At the r2SCAN+rVV10 level, one Kr atom in reduced-density amorphous SiO2 (passing through a ring of 8 Si and 8 O at one periodic cell's bottleneck, centred 2.36 Å from the nearest atom of the undisturbed structure, closest contact 2.78 Å between Kr of the gas and O of the glass) (remark: the glass is a bond-switching model) shows a diffusion jump length λ of 5.1 Å, a greatest start-to-end displacement of an atom of the glass matrix in the activated hop of 0.8 Å, a saddle-point energy of that single hop relative to its higher-energy endpoint (lower-precision settings) of 0.67 eV and an energy barrier for that single jump from its lower-energy side at coarser settings of 1.23 eV.